DFT results

Compound; Space group; System; Method; Remark; Result; experiment
MnSe2; P-3m1; parallel spins; r2SCAN+rVV10; -; "density of states within about 0.4 eV of the Fermi energy 0.291 states/eV per atom; spin polarization near the Fermi level 76.78 %; maximum site-projected spin moment 3.433 μ_B"; MnSe2 (pyrite, Pa-3): ordered moment 5 μB (for Mn)
MgCu2I4; I-42m; -; GFN1-xTB (tight binding); -; "elastic stiffness constant C13 14.64 GPa; elastic stiffness constant C33 30.04 GPa; elastic stiffness constant C44 13.57 GPa; Hill-averaged Poisson ratio 0.271; isotropic aggregate VP 2.687 km/s; transverse elastic wave velocity in the polycrystal 1.506 km/s"; -
BaB2F8; P-3m1; -; rev-vdW-DF2; -; calculated band-gap energy 7.58 eV; -
CaMnAsH; P4/nmm; under 15 GPa; DFT (r2SCAN); -; "density of states within about 0.2 eV of the Fermi energy 0.317 states/eV per atom; spin polarization near the Fermi level -12.66 %; maximum site-projected spin moment 2.052 μ_B"; -
Ba2ScAuSe6; Fm-3m; -; DFT (PBEsol); -; average volume per atom 26.8 A^3/atom; -
Ca4Hf3TiO11; Pm; -; r2SCAN+rVV10; doubtful: it includes the strain energy of another functional's geometry; formation energy from the elements -3.46 eV/atom; -
Sc2Pd3Ag; P4mm; -2% biaxial strain parallel to (001); DFT (r2SCAN); -; "density of states within about 0.2 eV of the Fermi energy 0.569 states/eV per atom; elastic strain energy 6.740 meV per atom; half-trace of the in-plane stress tensor (compression negative) -2.927 GPa"; -
ordered PbSnSe0.25Te1.75; R3m; -; DFT (PBEsol); -; average volume per atom 31.6 A^3/atom; -
NbAg3; Fm-3m; -; mBEEF; -; "density of states within about 0.2 eV of the Fermi energy 0.436 states/eV per atom; average Fermi velocity 4.051 10⁵ m/s"; -
2H-GeC; -; -; DFT-LDA; doubtful: it includes the strain energy of another functional's geometry; relative energy vs. the R3m polymorph 3.27 meV per atom; -
Nb4VRh5; P4/mmm; -1.5% biaxial strain in the (001) plane; DFT (r2SCAN); -; "density of states within about 0.2 eV of the Fermi energy 0.856 states/eV per atom; half-trace of the in-plane stress tensor (compression negative) -5.843 GPa"; -
Zr2TiVS8; P-3m1; under 4 GPa; SevenNet-0+D3(BJ) (machine-learned potential); -; average volume per atom 18.0 A^3/atom; -
SnGe5S3Te3; Cm; -; DFT (PBEsol); -; formation energy from the elements -0.18 eV/atom; -
Ga4Al2AsSb5; C2; +1% biaxial strain in the (001) plane; hybrid DFT (HSE06); -; "calculated minimum direct band gap 0.994 eV; hole eff. mass (directional harmonic avg.) 0.128 mₑ; elastic strain energy 1.795 meV per atom; half-trace of the in-plane stress tensor (compression negative) 1.092 GPa"; -
W2Mn3Au; P63/mmc; -; DFT (r2SCAN); -; net spin moment 0.41 μ_B/atom; -
Ta6HgAu; P4/mmm; -; DFT (PBEsol); -; calculated band-gap energy 0.00 eV; -
Ti2Cu4Ni2B; I4/mmm; -; BEEF-vdW; -; average volume per atom 12.4 A^3/atom; -
C3H2F6O4S2; P21; under 2 GPa; PBEsol+D3(BJ); doubtful; electron effective mass 4.63 mₑ; -
wurtzite ZnPo; -; +1% biaxial strain parallel to (0001); DFT-LDA; -; "elastic strain energy 1.868 meV per atom; half-trace of the in-plane stress tensor (compression negative) 0.934 GPa"; -
LaAuO3; Ama2; -; DFT (r2SCAN); -; calculated minimum direct band gap 2.219 eV; -
InB2P3; P63/m; -; SOGGA; doubtful: it includes the strain energy of another functional's geometry; formation energy from the elements 0.26 eV/atom; -
CoAg2CuSn4; P3m1; -; PET-OMat-S (machine-learned potential); -; K0 70 GPa; -
ordered HgGa0.5Al0.5Cl2; Cm; -; PET-OMat-S (machine-learned potential); -; K0 4 GPa; -
Nb2Co2Al; Immm; -; vdW-DF3-opt1; -; average volume per atom 14.1 A^3/atom; -